DFT results

With r2SCAN, we obtain for Re2BeSi3 (I4/mmm) a net moment of 0.00 μB/atom.

With r2SCAN, we obtain for orthorhombic Ba4OSeI4 (I222, no. 23) a net moment of 0.00 μB/atom.

Calculations on rhombohedral TlLuSe2 (R-3m, no. 166) with HSE06+D3 yield a net moment of 0.00 μB/atom.

Calculations on NaNiMoF6 (P42nm) with r2SCAN+U (remark: the magnetic order is undecided) yield a net moment of 0.11 μB/atom.

Calculations on rhombohedral CoRuF6 (R-3, no. 148) with r2SCAN yield a net moment of 0.00 μB/atom.

With r2SCAN0, we obtain for triclinic BeHBO3 (P1, no. 1) a net moment of 0.00 μB/atom.

With PBE, we obtain for tetragonal Ta2RuB2 (P4/mnc, no. 128) a net moment of 0.00 μB/atom.

With r2SCAN, we obtain for orthorhombic LiCa2YO4 (Fmm2, no. 42) a net moment of 0.00 μB/atom.

Calculations on Chevrel-phase HgMo6Se8 with r2SCAN (remark: the magnetic order is undecided) yield a net moment of 0.12 μB/atom.

Calculations on Mg9Mn3N8 (R-3) with r2SCAN yield a net moment of 0.00 μB/atom.

With r2SCAN, we obtain for rhombohedral ScMgNiSb2 (R3m, no. 160) a net moment of 0.00 μB/atom.

Calculations on cubic Fe5Co8Ga3 (Pm-3m, no. 221) with r2SCAN yield a net moment of 1.56 μB/atom.